thermal-mode ALD of Mo3Si, step 1 Mo(PF3)6, step 2 SiH3CH3, on the Si-terminated Mo3Si(110) growth surface, doses: 10 Pa for 2 s then 100 Pa for 10 s, with 5 s purges / a mean-field microkinetic model on rev-vdW-DF2 (worse than guessing on published processes) (remark: this model missed its lab check; saturation is unsure, as dense layers rebuild the surface; no growth of Mo3Si, with solid C favoured; that may be false, as this functional puts deposition too far uphill) / net Mo atom uptake per ALD cycle at 100 °C 0.00 atoms/nm² / net Si atom uptake per ALD cycle at 100 °C 0.00 atoms/nm² / net Mo atom uptake per ALD cycle at 300 °C 0.00 atoms/nm² / net Si atom uptake per ALD cycle at 300 °C 0.00 atoms/nm² / net Mo atom uptake per ALD cycle at 400 °C 0.00 atoms/nm² / net Si atom uptake per ALD cycle at 400 °C 0.00 atoms/nm²